[CCSD(T)//ωB97X-D3(BJ)] gas-phase ion-pair formation e⁻ + AlMe2(NHMe) → AlMe2⁻ + NHMe⁺ (rearranged) + e⁻ (remark: not checked against measurements): thermochemical threshold energy at 0 K = 9.38 eV
[r2SCAN] titanium mononitride (Fm-3m), unsupported 0.64-nm-thick nanosheet with (100) faces, made, slab of 3 atomic layers, ordered H adlayer (5.6 atoms/nm²) on the top surface (remark: this method missed its lab check on elements' work functions; the adsorbed layer is unstable against desorbing as molecules): work function (mean of the top and bottom faces) = 4.02 eV
[rev-vdW-DF2//r2SCAN+rVV10] a-HfO2 (6.7 OH/nm²), N,N-dimethylaniline adsorbed, surface cell area 1.19 nm² (remark: not checked against measurements; one patch of a glass that a learned potential made): molecular adsorption energy (negative if bound) = -0.96 eV
[transition-state theory on optB88-vdW//r2SCAN+rVV10] hydroxylated m-ZrO2(-111) slab carrying 4.5 bridging OH per nm², reaction [C2H3O2]* + Hf(NMe2)4 → NMe2* + [C2H3O2]Hf(NMe2)3* (Hf(NMe2)4 = tetrakis(dimethylamido)hafnium) at a full inhibitor layer of acetic acid (bound by AcOH + OH* → C2H3O2* + H2O; 4.5 per nm²), less one molecule per cell,, in-plane cell area 1.33 nm², pressure of the gas 10 Pa (remark: not checked against measurements; an unconfirmed saddle; with estimated vibrations): log10 of the rate constant of the reaction from the adsorbed state in s⁻¹ (250 °C) = 0.6
[ωB97M-V/C-PCM//B3LYP-D4] reaction in water with NH3 and Mo(O)2(OH)(OMo(O)2(OH)) as reactants and Mo(O)2(OH)(NH2) and Mo(O)2(OH)2 as products, 1 M in pure H2O, no dissociation, no explicit solvent waters (remark: checked against only a few measurements): Gibbs energy of reaction at 25 °C = 2.7 kJ/mol
[r2SCAN+rVV10//rev-vdW-DF2] SiH adlayer on Si-terminated Mo5Si3(110), supercell area of 1.01 nm² (remark: not checked against measurements): mean formation energy per adsorbate (1.0 per nm², against SiH4(g) and H2(g)) = -0.55 eV, mean formation energy per adsorbate (6.0 per nm², against SiH4(g) and H2(g)) = -0.52 eV, mean formation energy per adsorbate (8.0 per nm², against SiH4(g) and H2(g)) = -0.44 eV, mean formation energy per adsorbate (9.9 per nm², against SiH4(g) and H2(g)) = -0.35 eV, mean formation energy per adsorbate (10.9 per nm², against SiH4(g) and H2(g)) = -0.30 eV, mean formation energy per adsorbate (11.9 per nm², against SiH4(g) and H2(g)) = -0.22 eV
[LAK on r2SCAN geometries] amorphous oxide with a metal composition of In:Ga:Zn = 3:1:2, In atom (bonded to 6 O at 2.15 to 2.28 Å), sample 4, generated by quenching, no defect introduced (remark: such values missed their lab check, which had only other elements; a learned potential made the glass): quadrupole coupling C_Q of ¹¹⁵In = 162 MHz
[DD-PBE0 on HSE06 geometries] α-quartz SiO2 (P3221), C on Si's site next to Ge on Si's site, charge -1, spin 1/2, about C1 symmetry, nucleus: O with 1 Si at 1.60 Å and 1 Ge at 1.90 Å, 1.9 Å from the atom with the most spin (remark: this charge is never the stable one): isotropic ¹⁷O hyperfine coupling a = -122 MHz, axial ¹⁷O hyperfine coupling b (A∥ = a + 2b) = -30.7 MHz, net spin on the atom (in its Voronoi cell) = 0.181 electrons
[transition-state theory on RPBE//r2SCAN+rVV10] otherwise hydrogen-terminated silicon (001)-(2×1) with one phosphorus atom in the nearest equivalent top site not bonded to the reaction site, reaction SiHCl3(g) → SiHCl2* + Cl* (dissociative adsorption) at the two atoms of one dimer (bare Si and bare Si), H-free P, 2.36 nm² cell (remark: r2SCAN+rVV10 missed its lab check on barriers): log10 of the rate of crossing the barrier in s⁻¹ (from the gas at 1 Torr, per free site, 400 °C) = -2.5, log10 of the rate of crossing the barrier in s⁻¹ (from the gas at 1 Torr, per free site, 600 °C) = -1.6, log10 of the rate of crossing the barrier in s⁻¹ (from the gas at 1 Torr, per free site, 800 °C) = -1.0, log10 of the rate of crossing the barrier in s⁻¹ (from the gas at 1 Torr, per free site, 1000 °C) = -0.5
[r2SCAN] alpha-aluminium oxide (R-3c), (F_O–v_O) defect complex, charge -1, atom: F with 3 Al at 1.73 to 2.14 Å, part of the defect (remark: leaves out electrons in basins with no nucleus): Bader charge of F (ground state) = -0.96 e
[r2SCAN+rVV10] adsorbate-free W(110), C atom (in C8H13Pt; bonded to 3 C and Pt) of reacted Pt(MeCp)Me3 (split into C8H13Pt (on W) and CH3 (on W)), coverage 0.88 × 10¹⁴ cm⁻² (remark: other products may be lower): shortest bond length C-C = 1.46 Å, longest bond length C-C = 1.50 Å, bond length C-Pt = 2.31 Å, height above the adsorbate-free surface's top heavy atom = 2.9 Å
[PBEsol] wurtzite ZnO with Sr on 25% of the cation sites, stress-free, one quasi-random Zn36Sr12O48 cell (remark: not checked against measurements): static permittivity perpendicular to c (at fixed strain) = 10.26, static permittivity along c (at fixed strain) = 11.83